Simulation summary

Within r2SCAN+rVV10, monoclinic Ba₆Pt₂IBr₃ (#12) is found to have a number of 4p electrons per bromine atom in filled states of 5.8 and a Br 4p-band center vs. EF (occupied states) of -5.77 eV.